Computed values

formula, space group, theory, remark, formation energy referenced to the P4/mmm phases of Cs2PbSnBr6 and Cs2PbSnI6 [meV atom⁻¹]
Cs2PbSnI5Br, No. 47, HSE03, doubtful: it includes the strain energy of another functional's geometry, 14.02